First-principles data

crystal & space group & system & theory & ionisation energy [eV] \\
\hline
Bi2O3 & Pbcn & (010) surface, 5.2 Å film & r2SCAN meta-GGA & 5.2 \\
Pb4CdS3Se2 & R3m & (11-20) surface, 8.3 Å film & HISS & 5.5 \\
potassium dichloroiodate & C2/c, No. 15 & (001) facet, 8.7-Å-thick slab & DFT-LDA & 6.5 \\
Mg2Cd2ZnS5 & Cm, No. 8 & (010) facet, 6.0-Å-thick slab & r2SCAN meta-GGA & 6.3 \\
CdHgS2 & R3m, No. 160 & (11-20) facet, 6.2-Å-thick slab & HSE06@PBE & 6.3 \\
Na2AgPO4 & I-42m, No. 121 & (100) facet, 4.8-Å-thick slab & r2SCAN meta-GGA & 5.4 \\
ZrSn4S10 & C2/m & sheet, 2 layers & DFT-LDA & 6.7 \\
TeSe2 & C2 & sheet, 1 layer & HSE06+D3 & 6.0 \\
CsBeCl3 & C2/m, No. 12 & (110) facet, 14.0-Å-thick slab & r2SCAN meta-GGA & 6.7 \\
β-cristobalite-type GeO2 & I-42d & (110) surface, 7.2 Å film & r2SCAN meta-GGA & 8.4 \\
AcOH & F-43m, No. 216 & (110) facet, 4.1-Å-thick slab & SCAN & 4.4 \\
CuAsSe2 & Pna21, No. 33 & (100) facet, 7.6-Å-thick slab & HSE06 hybrid DFT & 5.5 \\
Ga4Se3Te3 & Cm, No. 8 & (010) facet, 6.1-Å-thick slab & HSE06 hybrid DFT & 6.0 \\
Al2GeTe & I-42d, No. 122 & (110) facet, 10.5-Å-thick slab & MS-PBEl & 4.9 \\
BeZnS2 & Cm & (010) surface, 5.4 Å film & r2SCAN meta-GGA & 6.5 \\
Ba2InPbP & - & (010)-cut slab, film thickness ~10 Å, plane indexed on the ordered lattice, Ga replacing the outermost In atoms & HSEsol & 3.3 \\
ScBN2 & P3m1 & (11-20) surface, 6.1 Å film & DFT-LDA & 3.1 \\
Cs2SiH2F4 & C2/m & (010) surface, 5.9 Å film & r2SCAN meta-GGA & 5.6 \\
CaSnF6 & Fm-3m, No. 225 & (001) facet, 12.7-Å-thick slab & HSE06 hybrid DFT & 10.9 \\
KNCO & R3m, No. 160 & (11-20) facet, 10.4-Å-thick slab & HLE17 & 7.1 \\
HgVO3 & P-1 & sheet, 2 layers & HSE06+D3(BJ) & 8.1 \\
SrGeN2 & P21/c & (001) surface, 7.9 Å film & SCAN+rVV10 & 3.4 \\
B2S2O9 & C2, No. 5 & nanosheet, 1L & r2SCAN+D4 & 10.0 \\
CaSb2O4 & C2/m, No. 12 & nanosheet, 1L & DFT-LDA & 5.2 \\